Simulation summary

* hydroxylated α-Al2O3(0001), with 15.3 bridging OH per nm², reaction O-H* + AlMe2Cl → O-AlMeCl* + CH4 (first ligand exchange), 1.37 nm² cell: ωB97M-V//r2SCAN+rVV10 (remark: r2SCAN+rVV10 missed its lab check on barriers) activation energy from the adsorbed state 0.78 eV, E_TS − E(separated reactants) -1.23 eV, reverse barrier height with respect to the products in their adsorbed state 1.60 eV
* SiO2(0001) (α-quartz) with a surface hydroxyl density of 9.7 nm⁻² in the form of geminal silanols, etch step (*O)2SiF2 + H2O(g) → (*O)SiF2(OH) + *OH (H2O breaking the Si-O back bond), 1.44 nm² surface cell: r2SCAN+rVV10 (remark: this method missed its lab check on barriers) activation energy from the adsorbed state 1.39 eV, E_TS − E_separated reactants 0.66 eV, E_a,rev 1.01 eV
* H-covered Si(001)-2×1, strained by +1.5% in its plane, reaction H* + H* → H2(g) (recombinative desorption) at the two atoms of one dimer (Si-H and Si-H), 2.44 nm² cell: HSE06-D3(BJ)//r2SCAN+rVV10 with a ωB97M-V cluster correction (remark: r2SCAN+rVV10 missed its lab check on barriers) reaction barrier 2.85 eV, reverse barrier height with respect to the products in their adsorbed state 0.62 eV
* Si0.5Ge0.5(100)-(2×1), with one H on each dimer atom, etch step (*Si)SiF3 + HF(g) → *SiH + SiF4(g) (HF breaking the last Si-Si back bond; once the site has reacted with 2 HF), at the Si that starts bonded to F at 1.58, F at 1.59, F at 1.59 and Si at 2.33 Å, whose 2.33 Å bond breaks, 1.22 nm² cell: HSE06-D3(BJ)//r2SCAN+rVV10 (remark: r2SCAN+rVV10 missed its lab check on barriers; one random arrangement of the alloy) activation energy from the adsorbed state 1.59 eV, energy of the transition state with respect to the infinitely separated reactants 1.37 eV
* bare Ru(0001) surface, reaction Mo(C6H6)2 → C12H11Mo* + H* (by C-H scission), 1.01 nm² supercell: RPBE//r2SCAN+rVV10 (remark: r2SCAN+rVV10 missed its lab check on barriers; crowded by its periodic images; the adsorbed molecule has a nearly broken bond) activation barrier from the adsorbed state 1.11 eV
* pristine TiN(100) surface, reaction SiMe2(NMe2)2 → SiMe2(NMe2)* + NMe2* (dissociative adsorption), 1.16 nm² surface cell: RPBE//r2SCAN+rVV10 (remark: r2SCAN+rVV10 missed its lab check on barriers; crowded by its periodic images; its electronic state is in doubt) activation energy from the adsorbed state 0.74 eV, overall barrier height, largest energy difference between any state and a later, higher one 1.64 eV
* clean AlAs(110) surface, reaction Be (adatom) + Al (top layer) → Be (top layer) + Al (adatom) (an adatom's exchange into the top layer), 1.36 nm² surface cell: RPBE//r2SCAN+rVV10 (remark: not checked against measurements) reaction barrier 0.42 eV, reverse reaction barrier 0.70 eV
* bare W(110) surface, reaction AlMe2(OiPr) → AlC4H10O* + CH3* (AlMe2(OiPr) = isopropoxodimethylaluminium), 1.13 nm² supercell: optB88-vdW//r2SCAN+rVV10 (remark: r2SCAN+rVV10 missed its lab check on barriers; an unconfirmed saddle) activation barrier from the adsorbed state 0.04 eV, energy of the transition state with respect to the separated reactants -2.54 eV
* otherwise H-covered 4H-SiC(0001) with bilayer steps, reaction SiH3CH3(g) → SiH2CH3* + H* (dissociative adsorption; SiH2CH3 goes to the C atom and H to the Si atom) at an atom of a step's edge and a top atom bonded to it (bare C and bare Si), 2.62 nm² cell: r2SCAN+rVV10 (remark: this method missed its lab check on barriers) activation energy from the adsorbed state 0.27 eV, E_TS − E(separated reactants) -0.40 eV, reverse reaction barrier 2.24 eV
* β-Si3N4(0001) with 6.0 OH and 6.0 NH per nm², reaction N-H* + Ru(EtCp)(NC4H4) → N-Ru(EtCp)* + pyrrole (Ru(EtCp)(NC4H4) = (ethylcyclopentadienyl)(pyrrolyl)ruthenium), 1.50 nm² cell: optB88-vdW//r2SCAN+rVV10 (remark: r2SCAN+rVV10 missed its lab check on barriers; a higher saddle may lie on the way; other bonds change too; the saddle may be that of another motion; the slab has a lower form) activation barrier from the adsorbed state 1.35 eV, energy of the transition state with respect to the separated reactants 0.14 eV
* bare Mo(110) surface, reaction CHO2* → CHO* + O* at a full inhibitor layer of HCOOH (bound by HCOOH → CHO2* + ½ H2; 7.2 per nm²), 1.54 nm² supercell: optB88-vdW//r2SCAN+rVV10 (remark: r2SCAN+rVV10 missed its lab check on layers' densities and losses) activation energy barrier 1.69 eV
* clean (-111) facet of monoclinic ZrO2, reaction Hf(NEtMe)4 → Hf(NEtMe)3* + NEtMe* (dissociative adsorption), 1.33 nm² surface cell: rev-vdW-DF2//r2SCAN+rVV10 (remark: r2SCAN+rVV10 missed its lab check on barriers; a lower path may exist; a more strongly bound state lies off this path; crowded by its periodic images) activation energy from the adsorbed state 0.75 eV, overall barrier height, largest energy difference between any state and a later, higher one 0.75 eV
* AlF3 in the amorphous phase, ligand transfer F* + SiHCl(CH3)2 → Cl* + SiHF(CH3)2, which hands Cl to a top Al atom (originally bonded to 5 F), 1.39 nm² surface cell: RPBE//r2SCAN+rVV10 (remark: r2SCAN+rVV10 missed its lab check on barriers; a higher saddle may lie on the way; one site of one small amorphous model; the barrier may be largely the molecule's release from another site) activation energy from the adsorbed state 1.14 eV, E_TS − E_separated reactants 0.94 eV, energy barrier of the back reaction from the adsorbed products 0.64 eV